First-principles data

Formula	Space group	Functional	Energy of formation [eV/atom]
rhombohedral Ba1 Cu1 Ir1 Zn1	R3m	MACE-MPA-0 (machine-learned potential)	-0.18
hexagonal B1 Hf1 S1 Ti1	P6<sub>3</sub>mc	DFT-PBEsol	-1.21